Si(110) covered with hydrogen except at the reacting site, band of the bend of SiH bonded to three Si (the higher in wavenumber of 2 such; 2 modes per cell) at the reacting site after the step Ge2H6(g) → GeH3* + GeH3* (at two bonded surface atoms (bare Ge and bare Ge)), A$_{cell}$ = 1.3 nm² by rev-vdW-DF2 (remark: the product may have lower forms) -> harmonic wavenumber (intensity-weighted mean) 630 cm-1
bond-switching model of amorphous SiO$_2$ at normal density, one NO molecule, single-cell bottleneck, center-to-nearest-atom distance 2.48 Å in the pristine glass, closest gas–glass approach 2.63 Å between O and O by r²SCAN+rVV10 (remark: not checked against measurements; the glass is a bond-switching model; the search can miss sites where the gas takes an electron or reacts) -> barrier to permeation (highest point of the easiest path through the glass, relative to the free gas) 0.04 eV, barrier to diffusion (highest point of the easiest path through the glass, relative to the lowest site) 0.39 eV, zero-point correction to the barrier to permeation 0.03 eV